Computed values

Task: estimate the detailed balance with unit sticking on RPBE//rev-vdW-DF2 result for Ru(CO)4 adsorbed on RuAl(110) exposing both Al and Ru atoms (remark: the same calculation in rev-vdW-DF2 missed its lab check on binding energies; a bond is so stretched that an adsorbate may be little more than its pieces; a ligand is bound by another atom than usual).
Answer: log10 of the desorption rate constant in s⁻¹ (200 °C) -12.4, log10 of the desorption rate constant in s⁻¹ (300 °C) -6.6 and log10 of the desorption rate constant in s⁻¹ (400 °C) -2.6

Q: What does rev-vdW-DF2 give for N(ads) on Mo(110) with an existing C6H6 coverage of 1.7 nm⁻² (1.75 nm² cell)?
A: The shortest bond from adsorbate N to surface Mo is 1.96 Å.

Task: estimate the optB86b-vdW result for a bilayer of α-In2Se3-type In2S3 (fourfold side down) on α-In2Se3-type In2S3 (fourfold side up) midway between AcBbA BcCaB and AcBbA CaAbC stacking (at -2% biaxial strain, sites lettered from the bottom, anions in capitals) (remark: not checked against measurements; a layer's own planes slip at some shifts, so it may keep its form only by symmetry).
Answer: energy relative to AcBbA BcCaB stacking 17.47 meV per unit cell and interlayer spacing between the facing atomic planes 3.099 Å

Task: estimate the r2SCAN-D4/SMD//B3LYP-D4 result for H3O⁺-mediated hydrolytic cleavage of the Si–Si bond in the silicon model cluster SiH2(OH)-SiH3 in aqueous acid (3 further explicit waters, etchant at 1 mol/L, direct path with no adduct) (remark: this method missed its lab check; probably too high, as the hydronium must stay beside the bond).
Answer: Gibbs energy of the reactant complex relative to the separated reactants (25 °C) 26.9 kJ/mol, Gibbs energy of the transition state relative to the separated reactants (Si-O forms, Si-Si breaks and 3 H transfers, 25 °C) 148.8 kJ/mol and Gibbs energy of the product complex relative to the separated reactants (25 °C) -64.0 kJ/mol

Q: What does r2SCAN on HSE06 geometries give for the point defect Os_Hf in m-HfO2 (charge -1, spin 1/2, about C1 symmetry, nucleus: Hf with 7 O at 2.05 to 2.23 Å, 3.16 Å from the atom with the most spin) (remark: hardly checked against measurements for such a metal; the isotropic part lacks core polarization)?
A: The isotropic ¹⁷⁷Hf hyperfine coupling a is 19.2 MHz and the axial ¹⁷⁷Hf hyperfine coupling b (A∥ = a + 2b) is 0.41 MHz.

Task: estimate the r²SCAN result for ordered Te-for-P substitution (1 per 8 P sites) in InP [F-43m, cubic] (neutral In8P7Te cell of symmetry F-43m, in tension along [111], other stresses relaxed).
Answer: true tensile stress (at 1% tensile strain) 0.59 GPa, true tensile stress (at 2.5% tensile strain) 1.62 GPa, true tensile stress (at 5% tensile strain) 3.49 GPa, true tensile stress (at 7.5% tensile strain) 5.40 GPa, true tensile stress (at 10% tensile strain) 7.14 GPa and true tensile stress (at 12.5% tensile strain) 8.58 GPa

Q: What does r2SCAN + one-dimensional multiphonon theory with HSE06 coupling give for Te_Si–In_Si in diamond cubic Si [Fd-3m, cubic] (net spin 0 μB at charge +1 and 1 μB at charge 0) (remark: depends on the cell's size; near or past the s-wave limit, so it only shows fast capture; such values missed their lab check badly, and real capture can be far faster)?
A: The direct multiphonon capture cross-section at 300 K (electron capture at charge +1) is 4.7e-13 cm².

Q: What does r²SCAN give for an In atom (with a share of the trapped electrons; neighbours O at 2.15, 2.22, 2.25 and 2.49 Å; nearest metal Zn at 2.61 Å; 2.44 Å from the defect) at an O vacancy holding one H (charge -1; as H on metal; the missing O was bonded to 2 In and 2 Zn; nearest metals Zn at 1.8 Å, In at 2.3 Å, In at 2.4 Å, Zn at 2.7 Å and Zn at 3.6 Å) in amorphous In-Zn oxide (In:Zn = 1:5) (remark: not checked against measurements; a learned potential made the glass; it may ionize in a larger cell; metals trap two of the electrons, and in HSE06 such forms are almost never as stable as charge +1; without the cell's charged background, about 0.2 eV higher per unit of positive charge; with the core hole its sign may differ)?
A: The initial-state In 1s binding-energy shift (relative to its element's mean in the defect-free film) is 0.12 eV and the initial-state In 1s binding-energy shift (relative to the same atom without the defect) is -0.08 eV.